Simulation summary

We ran r2SCAN+rVV10 on a free-standing (-111) film of 6 cation layers cut from monoclinic (P21/c) HfO2 (bare, doped with 1 Ca for Hf and 1 O vacancy per 44 Å² cell, dopants in the outermost cation layer) (remark: this method missed its lab check) and found that its segregation energy from the film's middle (negative if favorable) is -2.372 eV per Ca.